First-principles data

- 4H-SZn (No. 186), zinc-site mercury (site 2 of 2), substituted fraction x = 1/16: LMBJ computed widest DOS gap near the Fermi level E_F 3.246 eV, computed highest occupied to lowest unoccupied eigenvalue gap 3.246 eV; vs measured: undoped SZn (4H, P63mc): band gap = 3.85 eV
- hexagonal Ge₂PTi₃Zr₃ (No. 189), titanium-site tungsten, substituted fraction x = 1/9: r2SCAN+SOC (remark: doubtful: it includes the strain energy of another functional's geometry) substitution energy E_sub 1.4 eV
- cubic P₁₂Ru₄Tb (No. 204): HSE12 average DOS within approximately ±0.4 eV of the Fermi level 0.113 states/eV per atom, spin polarisation in the vicinity of the Fermi level -2.67 %, max. atomic spin moment m_s 6.042 μB
- (101̄0)-oriented hexagonal GeTi₂ surface (No. 189), thickness t = 11.9 Å: DFT-HSE06 E_vac − E_F 3.9 eV